Calculated properties

Q: What does r2SCAN+rVV10 with HSE06 band edges give for Bi2Te2Se/In2Se3-oct bilayer?
A: The barrier height for electrons going from the bottom layer to the top layer is 0.105 eV.

Task: estimate the r2SCAN+rVV10 with HSE06 band edges result for PtSeS/PbI2 bilayer.
Answer: barrier height for electrons going from the bottom layer to the top layer -0.242 eV

Task: estimate the r2SCAN+rVV10 with HSE06 band edges result for Bi2Te3/SnS bilayer (remark: unreliable, as it has next to no gap).
Answer: barrier height for electrons going from the bottom layer to the top layer -2.036 eV

Q: What does r2SCAN+rVV10 with HSE06 band edges give for BiTeI/BiTeCl bilayer?
A: The barrier height for electrons going from the bottom layer to the top layer is 0.521 eV.

Task: estimate the r2SCAN+rVV10 with HSE06 band edges result for MoTe2/ZnPS3 bilayer.
Answer: barrier height for electrons going from the bottom layer to the top layer -0.334 eV

Task: estimate the r2SCAN+rVV10 with HSE06 band edges result for BiBrTe/WSe2 bilayer.
Answer: barrier height for electrons going from the bottom layer to the top layer -1.085 eV

Q: What does r2SCAN+rVV10 with HSE06 band edges give for PbI2/PtSeTe bilayer?
A: The barrier height for electrons going from the bottom layer to the top layer is -0.626 eV.

Task: estimate the r2SCAN+rVV10 with HSE06 band edges result for Bi2Te2S/SnS2 bilayer.
Answer: barrier height for electrons going from the bottom layer to the top layer -0.170 eV

Task: estimate the r2SCAN+rVV10 with HSE06 band edges result for BiBrTe on MoSi2N4.
Answer: barrier height for electrons going from the bottom layer to the top layer -1.009 eV

Task: estimate the r2SCAN+rVV10 with HSE06 band edges result for BiBrTe on SnS2.
Answer: barrier height for electrons going from the bottom layer to the top layer 0.255 eV

Q: What does r2SCAN+rVV10 with HSE06 band edges give for MoSeTe/BiClTe bilayer?
A: The barrier height for electrons going from the bottom layer to the top layer is 1.115 eV.

Q: What does r2SCAN+rVV10 with HSE06 band edges give for MoSeTe/Bi2Se3 bilayer (remark: unreliable, as it has next to no gap)?
A: The barrier height for electrons going from the bottom layer to the top layer is 1.952 eV.

Task: estimate the r2SCAN+rVV10 with HSE06 band edges result for BiITe/WS2 bilayer.
Answer: barrier height for electrons going from the bottom layer to the top layer -0.953 eV

Q: What does r2SCAN+rVV10 with HSE06 band edges give for GeI2 on BiITe?
A: The barrier height for electrons going from the bottom layer to the top layer is 1.138 eV.

Task: estimate the r2SCAN+rVV10 with HSE06 band edges result for HfSe2 on PbI2.
Answer: barrier height for electrons going from the bottom layer to the top layer -0.428 eV

Task: estimate the r2SCAN+rVV10 with HSE06 band edges result for In2Se3-up/BiTeI bilayer.
Answer: barrier height for electrons going from the bottom layer to the top layer -0.034 eV

Q: What does r2SCAN+rVV10 with HSE06 band edges give for PtSeTe/PdSe2 bilayer (remark: this method missed its lab check)?
A: The barrier height for electrons going from the bottom layer to the top layer is -0.128 eV.

Q: What does r2SCAN+rVV10 with HSE06 band edges give for PbI2 on MoTe2?
A: The barrier height for electrons going from the bottom layer to the top layer is -0.613 eV.

Task: estimate the r2SCAN+rVV10 with HSE06 band edges result for BiClTe/GaS bilayer.
Answer: barrier height for electrons going from the bottom layer to the top layer -1.015 eV

Task: estimate the r2SCAN+rVV10 with HSE06 band edges result for SnSe2/PbI2 bilayer.
Answer: barrier height for electrons going from the bottom layer to the top layer -0.693 eV

Q: What does r2SCAN+rVV10 with HSE06 band edges give for BiITe/WSi2N4 bilayer?
A: The barrier height for electrons going from the bottom layer to the top layer is -1.754 eV.

Task: estimate the r2SCAN+rVV10 with HSE06 band edges result for MgPSe3/BiTeBr bilayer.
Answer: barrier height for electrons going from the bottom layer to the top layer 2.137 eV

Task: estimate the r2SCAN+rVV10 with HSE06 band edges result for PtS2/PbI2 bilayer.
Answer: barrier height for electrons going from the bottom layer to the top layer 0.067 eV

Q: What does r2SCAN+rVV10 with HSE06 band edges give for PbI2/BiBrTe bilayer?
A: The barrier height for electrons going from the bottom layer to the top layer is 0.280 eV.

Task: estimate the r2SCAN+rVV10 with HSE06 band edges result for antimonene on BiClTe.
Answer: barrier height for electrons going from the bottom layer to the top layer 1.118 eV

Q: What does r2SCAN+rVV10 with HSE06 band edges give for MoO3 on HfSe3 (remark: unreliable, as it has next to no gap)?
A: The barrier height for electrons going from the bottom layer to the top layer is -0.624 eV.

Q: What does r2SCAN+rVV10 with HSE06 band edges give for BiTeBr/SnSe2 bilayer?
A: The barrier height for electrons going from the bottom layer to the top layer is -0.633 eV.

Task: estimate the r2SCAN+rVV10 with HSE06 band edges result for MgAl2S4 on Bi2Te2S.
Answer: barrier height for electrons going from the bottom layer to the top layer 2.070 eV

Q: What does r2SCAN+rVV10 with HSE06 band edges give for BiBrTe on arsenene?
A: The barrier height for electrons going from the bottom layer to the top layer is -1.061 eV.

Q: What does r2SCAN+rVV10 with HSE06 band edges give for InSe/PbI2 bilayer?
A: The barrier height for electrons going from the bottom layer to the top layer is 0.263 eV.

Task: estimate the r2SCAN+rVV10 with HSE06 band edges result for BiBrTe on TiNBr.
Answer: barrier height for electrons going from the bottom layer to the top layer 0.729 eV

Task: estimate the r2SCAN+rVV10 with HSE06 band edges result for Bi2Te2Se/HfNBr bilayer.
Answer: barrier height for electrons going from the bottom layer to the top layer -1.040 eV